{"compound": "Ba3SrZn4", "space_group": "P4/mmm", "method": "DFT-r2SCAN", "remark": "metallic, and in good metals electrons carry most of the heat", "bulk over shear modulus": 1.47, "longitudinal sound speed [km/s]": 3.09, "transverse sound speed [km/s]": 1.85, "mean sound speed [km/s]": 2.04, "Debye temperature [K]": 190, "minimum lattice thermal conductivity [W/(m K)]": 0.37}
{"compound": "Rb₃Np₂ZrSe₆", "space_group": "C2/m", "method": "DFT-HSE06", "theoretical band gap [eV]": 0.3}